Computed values

We ran HSE06-D3(BJ)//r2SCAN+rVV10 with a ωB97M-V cluster correction on the reaction Si2H6(g) + Cl* → SiH3* + SiH3Cl(g) (exchange with a surface group; the two bonds swap partners) at a surface Si atom that is rebonded to a step on Cl-covered Si(001)-2×1 with rebonded SB steps (4.73 nm² supercell) (remark: not checked against measurements; includes a rearrangement after desorption; other bonds change too; the product isn't quite the equation's) and found that its energy cost of desorbing the gaseous product from the surface is -1.64 eV.
When a C atom (bonded to H, O and 2 C) of intact adsorbed AlMe2(OiPr) on Ru(0001)-(2×2) with 0.25 ML of O in hcp sites (areal coverage of 0.99 per square nanometer) is calculated with r2SCAN ΔSCF on r2SCAN+rVV10 geometries (remark: its lab check passed, but had no case like this), the EB(C 1s) (EF = 0, calibrated to one experimental line) is 285.48 eV.
When CH3CH2CH2CH* on γ-TiAl(110) with Al termination is calculated with r2SCAN+rVV10//rev-vdW-DF2 (remark: the same calculation in rev-vdW-DF2 missed its lab check; the slab's lower magnetic state isn't used), the formation energy with CH4(g) and H2(g) as reference states is 2.71 eV.
We ran PBE0-D3(BJ)//ωB97X-D3(BJ) on the gas-phase dissociative electron attachment e⁻ + GaMe2(OAc) → GaMe2 + OAc⁻ (remark: not checked against measurements) and found that its reaction threshold energy from thermochemistry at 0 K is 1.77 eV.
When the etch step (*Ge)2(*SiF)GeF + F2(g) → (*Ge)2GeF2 + *SiF2 (F2 breaking the Ge-Si dimer bond) on Si0.5Ge0.5(100)-2×1 capped with one F per dimer atom (1.22 nm² supercell) is calculated with ωB97M-V//r2SCAN+rVV10 (remark: not checked against measurements; one random arrangement of the alloy), the E(product) − E(separated reactants) is -7.87 eV.
We ran ωB97M-V//ωB97X-D3(BJ) on FeF(CO)2⁺ → FeF(CO)⁺ + CO (gas phase) (remark: not checked against measurements) and found that its reaction energy for dissociation at 0 K is 1.09 eV.
When a Ga atom (neighbours O at 1.79, 1.84 and 1.89 Å; H at 1.70 Å; nearest metal Zn at 2.90 Å; 1.7 Å from the defect) at an O vacancy holding one H (charge 0; as H on metal; the missing O was bonded to 2 Ga and 2 Zn; nearest metals Zn at 1.9 Å, Ga at 2.1 Å, Ga at 2.1 Å, Zn at 2.3 Å and Zn at 3.2 Å) in amorphous Ga-Zn oxide (Ga:Zn = 1:1) is calculated with r2SCAN (remark: a learned potential made the glass; this form is never the stable one in HSE06), the s contribution to the local spin moment in the PAW sphere is 0.002 electrons, the spin-up minus spin-down p occupancy of the atom's PAW sphere is 0.004 electrons and the net spin of d character in the atom's projector augmented-wave sphere is 0.001 electrons.
We ran RPBE on r2SCAN geometries on Si substituting for Ta in amorphous Ta50C25N25 (site-averaged) (remark: not checked against measurements; a learned potential made the glass; some hops don't start from their lowest state; sites were chosen for an easy hop of the host's atom) and found that its migration barrier into a neighboring Ta vacancy is 0.29 eV.